{"formula": "near-interface oxygen interstitial in SiO2/4H-SiC(1-100)", "case": "0.1 Å into the amorphous SiO2 from interface 2, bonded to 3 Si at charge +2, bonded to 2 Si at charge -2", "xc": "r²SCAN", "remark": "one site in one model; includes a wider rearrangement of the stack; the defect moves or rebonds away from this site; its depth differs with its charge; the same calculation in HSE06 missed its lab check", "trap energy E_T − E_V for the +2/+1 transition, with E_V of 4H-SiC [eV]": 0.30}